* β-HfMo₂O₈, -3% uniaxial deformation along [100]: DFT-HSE06 (remark: without LO-TO splitting) highest optical phonon frequency at Γ 1080 cm-1
* tetragonal Ti₅MoCo₄ [P4/mmm, #123], under biaxial strain of +1.5% in the (110) plane, other dimensions fixed: MACE-MPA-0 (machine-learned potential) (remark: without LO-TO splitting) highest optical phonon frequency at Γ 300 cm-1
* cubic LiTaIrAl [F-43m, #216], at 12 GPa: DFT-PBEsol (remark: without LO-TO splitting) highest optical phonon frequency at Γ 489 cm-1
* orthorhombic ordered BeHgS₀.₅Te₁.₅ [Pmm2, #25]: vdW-DF2 (remark: without LO-TO splitting) highest optical phonon frequency at Γ 441 cm-1
* cubic HfFe₅ [F-43m, #216], at 2.5 GPa: DFT-PBEsol (remark: without LO-TO splitting) highest optical phonon frequency at Γ 431 cm-1
* rhombohedral Rb₃CrO₃F₃ [R3, #146], lattice parameters set to Rb₃MoO₃F₃ values: HISS (remark: without LO-TO splitting) highest optical phonon frequency at Γ 999 cm-1
* GaAl7As8 [P3m1]: DFT-r2SCAN (remark: without LO-TO splitting) highest optical phonon frequency at Γ 394 cm-1
* trigonal TaWS₃Te [P3m1, #156]: HSE06+D3(BJ) (remark: without LO-TO splitting) highest optical phonon frequency at Γ 415 cm-1
* Cu3Au-type PdCu₃, at 1.5 GPa: DFT (LDA) (remark: without LO-TO splitting) highest optical phonon frequency at Γ 264 cm-1
* trigonal In₃Al₃Sb₂As₄ [P3m1, #156]: DFT-PBEsol (remark: without LO-TO splitting) highest optical phonon frequency at Γ 356 cm-1
* rhombohedral AuLaO₂ [R-3m, #166], lattice parameters set to AgLaO₂ values: DFT-PBEsol (remark: without LO-TO splitting) highest optical phonon frequency at Γ 617 cm-1
* monoclinic LuTaSe₄ [P2/c, #13], -1% uniaxial deformation along [010]: DFT-r2SCAN (remark: without LO-TO splitting) highest optical phonon frequency at Γ 268 cm-1